{"formula": "half-Heusler LuNiSb", "sg": "F-43m, no. 216", "xc": "DFT (r2SCAN)", "K0 [GPa]": 106}
{"formula": "Ba3HfSn12O16", "sg": "Pm", "case": "(10-1) surface", "xc": "DFT (r2SCAN)", "γ_surf [J/m^2]": 0.11}
{"formula": "Hf4N3", "sg": "R3m", "xc": "DFT (LDA)", "remark": "the magnetic order is undecided", "magnetic moment [μB per atom]": 0.08}
{"formula": "monoclinic LaCu4AlH", "sg": "Pm, no. 6", "case": "no spin", "xc": "DFT (r2SCAN)", "cell volume per atom [Å³ per atom]": 14.1}
{"formula": "orthorhombic Mn2Fe3Ga3", "sg": "Pmmm, no. 47", "xc": "DFT (r2SCAN)", "average energy of a set of vacancies [eV]": 0.54}
{"formula": "FeSbTe", "sg": "P21/c", "xc": "hybrid DFT (HSE06)", "theoretical lowest direct bandgap [eV]": 1.06}
{"formula": "tetragonal CuSc5Se4", "sg": "I4/m, no. 87", "xc": "DFT (r2SCAN)", "magnetic moment [μB per atom]": 0.00}
{"formula": "Fe7Ge3", "sg": "R-3m", "xc": "r2SCAN+rVV10", "magnetic moment [μB per atom]": 1.66}
{"formula": "tetragonal Sr7PbCu8O16", "sg": "I4/mmm, no. 139", "xc": "r2SCAN+U", "magnetic moment [μB per atom]": 0.00}
{"formula": "ZrOTe", "sg": "P4/nmm", "case": "(001) surface", "xc": "r2SCAN+rVV10", "semi-local DFT electron affinity (EA) [eV]": 4.62, "semilocal ionization energy [eV]": 5.48}
{"formula": "triclinic Mg8Be7SnTe16", "sg": "P1, no. 1", "case": "no spin", "xc": "HSEsol", "cell volume per atom [Å³ per atom]": 27.9}
{"formula": "Co2GaSn", "sg": "Fm-3m", "xc": "DFT (r2SCAN)", "magnetic moment [μB per atom]": 0.38}